Q: What does vdW-DF-cx give for titanium at the tantalum position (Ti_Ta) in orthorhombic VNb2TaN4 (Pmm2) (1 in 4) (remark: doubtful: it includes the strain energy of another functional's geometry)?
A: The energy of substitution is -0.60 eV.

Q: What does r2SCAN give for cubic SnNi7 (Fm-3m)?
A: The D(E) averaged from about 0.4 eV below to about 0.4 eV above EF is 0.964 states/eV per atom, the spin polarization ratio near the Fermi energy is -62.73 % and the maximum site-projected spin moment is 0.891 μ_B.

Task: estimate the r2SCAN+D3(BJ) result for Hf3TaS7Se (P3m1).
Answer: D(E) averaged from about 0.4 eV below to about 0.4 eV above EF 0.224 states/eV per atom

Task: estimate the MVS result for rhombohedral CrInO2 (11-20) (R-3m) (9.0 Å film).
Answer: magnetic moment per atom 0.75 μ_B/atom

Q: What does PET-OMAD-S (machine-learned potential) give for tetragonal Al3V5 (100) (I-4m2) (3.7 Å film)?
A: The specific surface energy is 2.15 J/m2.

Task: estimate the HSE06 result for tetragonal SnAuMg2 (110) (P4/mmm) (11.5 Å film).
Answer: calculated bandgap energy 0.00 eV

Task: estimate the LDA result for tellurium at the magnesium position (Te_Mg) (4-fold site) in orthorhombic Mg2SiO4 (dimagnesium silicate) (Cmc21) (1 in 20) (remark: doubtful: it includes the strain energy of another functional's geometry).
Answer: energy of substitution 8.91 eV

Task: estimate the HSE06 result for a neutral hydrogen interstitial defect (H_i) in tetragonal RhIrNb2 (P4/mmm) (32-atom cell, from the pure elements) (remark: doubtful: it includes the strain energy of another functional's geometry).
Answer: defect formation energy -0.17 eV

Task: estimate the HSE06 result for the (100) surface of Sn5SSe4 (I4/mmm) (8.4 Å film).
Answer: electron affinity χ 3.70 eV

Task: estimate the r2SCAN result for orthorhombic Ru6GeSi5 (Pmmm).
Answer: unit-cell parameter a 2.928 angstrom, b-axis length 5.862 angstrom and c-axis lattice parameter 8.787 angstrom

Q: What does r2SCAN-L give for the (110) surface of Y2ScZn (P4mm) (12.1 Å film)?
A: The calculated bandgap energy is 0.00 eV.

Q: What does r2SCAN+rVV10 give for tetragonal Co3Ru3Ta2 (P-4m2)?
A: The D(E) averaged from about 0.4 eV below to about 0.4 eV above EF is 1.004 states/eV per atom.

Q: What does r2SCAN give for a neutral S interstitial in CdZn4SSe4 (I-4m2) (30-atom cell, from the pure elements)?
A: The defect formation energy is 1.46 eV.

Q: What does PET-OMat-S (machine-learned potential) give for alpha-Zr2N2S?
A: The E_form is -1.76 eV atom⁻¹.

Q: What does BEEF-vdW give for the (110) surface of Zr3In2Al (P4/mmm) (4.4 Å film) (remark: doubtful: it includes the strain energy of another functional's geometry)?
A: The specific surface energy is 1.41 J/m2.

Task: estimate the HISS result for the (11-20) surface of Sc4GaAlN2 (P-6m2) (4.8 Å film).
Answer: calculated bandgap energy 0.00 eV

Task: estimate the HSE06 result for a neutral fluorine vacancy defect (Va_F) in perovskite potassium vanadium trifluoride (Pm-3m) (40-atom cell) (remark: not the ground state).
Answer: calculated maximum gap around the Fermi energy 2.143 eV, calculated energy gap between occupied and unoccupied states 2.143 eV, cell spin magnetic moment 25 μ_B and maximum site-projected spin moment 2.483 μ_B

Q: What does PBEsol give for a film with its surfaces parallel to the (10-10) planes of Al2In3Ti3 (about 13 Å thick (on the ordered crystal's own axes), with Ga for the outermost Al)?
A: The calculated bandgap energy is 0.00 eV.

Q: What does r2SCAN give for orthorhombic Ni2Fe3 (001) (Pmna) (11.3 Å film)?
A: The specific surface energy is 2.23 J/m2.

Task: estimate the HSE06 result for monoclinic Al3Ga2InP6 (100) (C2) (11.7 Å film).
Answer: electron affinity χ 4.16 eV

Q: What does r2SCAN give for trigonal ordered Ag2Al0.5Ga0.5 (P321)?
A: The E_form is -0.03 eV atom⁻¹.

Q: What does HSE06 give for trigonal Sn2NiPd (11-20) (P-3m1) (8.0 Å film)?
A: The E_vac − EF is 4.45 eV.

Task: estimate the v2-sregTM result for cubic MgNaRb2F6 (Fm-3m).
Answer: D(E) averaged from about 0.4 eV below to about 0.4 eV above EF 1.421 states/eV per atom

Q: What does N12 give for tetragonal ordered In0.5Ga0.25Al0.25Te (100) (I-42m) (16.6 Å film) (remark: doubtful: the cells may differ in a second way, such as a distortion that only some of them made, so their differences needn't come from the stated change)?
A: The calculated bandgap energy is 0.31 eV.

Task: estimate the r2SCAN result for the (110) surface of WCr3 (Fm-3m) (4.1 Å film).
Answer: E_vac − EF 4.68 eV

Q: What does SG4 give for a neutral Sr interstitial in SrPtAl2Si (I4mm) (25-atom cell)?
A: The D(E) averaged from about 0.4 eV below to about 0.4 eV above EF is 0.338 states/eV per atom.

Q: What does PBEsol give for In4GaP3As2 (Imm2)?
A: The Debye characteristic temperature from elastic data is 286.4 K.

Q: What does HSE06 give for rhombohedral Mo3VTa2 (R-3m) (remark: doubtful: it includes the strain energy of another functional's geometry)?
A: The energy relative to the composition-weighted average of TaV2 and TaMo2 in their Fd-3m forms is -79.15 meV per atom.

Task: estimate the MACE-MPA-0 (machine-learned potential) result for iodine at the selenium position (I_Se) (site 1 of 7) in a sheet of ordered In0.25Ga0.75Se0.875S0.125 (1 in 14).
Answer: energy of substitution 0.61 eV

Task: estimate the DD-RSH-CAM result for RbNa2SbO4 (I222).
Answer: calculated bandgap energy 6.72 eV

Q: What does HSE06 give for a free-standing 2D crystal of hexagonal PbO (plumbous oxide) (P63mc) (4 layers)?
A: The calculated bandgap energy is 2.42 eV.
Measurements on bulk PbO (phase not stated) find a band gap of 2.0 eV (indirect).

Task: estimate the HSE06 result for YCuMo2O8 (P-1).
Answer: 50th-percentile optical transition energy 6.422 eV